First-principles data

rVV10 predicts that SnSeTe (P21/m, no. 11) has a density of electronic states g(E) within roughly 0.4 eV on either side of the Fermi level of 0.300 states/eV per atom.
r²SCAN+rVV10 gives Al4CuMo (P4/mmm, no. 123) a density of electronic states g(E) within roughly 0.4 eV on either side of the Fermi level of 0.478 states/eV per atom.
GGA-PBEsol predicts that a Zr atom occupying a La lattice site (Zr_La) in Al6Zn3La2 (P31m, no. 157) (1-in-6 replacement) has a density of electronic states g(E) within roughly 0.4 eV on either side of the Fermi level of 0.284 states/eV per atom.
WC predicts that S substituting for As (site 1 of 2) in In5N2As3 (Imm2) (1 in 9) has a density of electronic states g(E) within roughly 0.4 eV on either side of the Fermi level of 0.135 states/eV per atom.
GGA-PBEsol gives a Ni atom occupying a Pd lattice site (Ni_Pd) (site 3 of 7) in Cu3Pd13 (Amm2, no. 38) (1-in-26 replacement) a density of electronic states g(E) within roughly 0.4 eV on either side of the Fermi level of 1.411 states/eV per atom, a spin polarisation in the vicinity of the Fermi level of -8.30 %, a total magnetization of the cell of 2.993 Bohr magnetons and a maximum site-projected spin moment of 0.847 Bohr magnetons.
r²SCAN+D3(BJ) predicts that a vanadium atom occupying a Ta lattice site in PdTa2S6 (C2/m, no. 12) (x_V = 16.7%) has a density of electronic states g(E) within roughly 0.4 eV on either side of the Fermi level of 0.140 states/eV per atom.
GGA-PBEsol predicts that a neutral Se-on-As antisite in Sc6As2Te3Se (C2/m) (36-atom cell) has a density of electronic states g(E) within roughly 0.4 eV on either side of the Fermi level of 0.503 states/eV per atom.
HSE12 predicts that AlB2-type MoB2 has a density of electronic states g(E) within roughly 0.4 eV on either side of the Fermi level of 0.366 states/eV per atom.
HSE12 predicts that a Zn atom occupying a Mg lattice site (Zn_Mg) (14-fold site) in YMg3Ca2 (P4/mmm, no. 123) (1-in-12 replacement) has a density of electronic states g(E) within roughly 0.4 eV on either side of the Fermi level of 0.648 states/eV per atom.
HSE gives a neutral Hf monovacancy (V_Hf) in Rh6NbHf (P4/mmm, no. 123) (periodic cell with 32 atoms) a density of electronic states g(E) within roughly 0.4 eV on either side of the Fermi level of 0.562 states/eV per atom.
GGA-PBEsol predicts that Ti4FeRh (P4/mmm) has a density of electronic states g(E) within roughly 0.4 eV on either side of the Fermi level of 0.940 states/eV per atom.
PBEsol+SOC gives InTe (Fm-3m) a density of electronic states g(E) within roughly 0.4 eV on either side of the Fermi level of 0.455 states/eV per atom.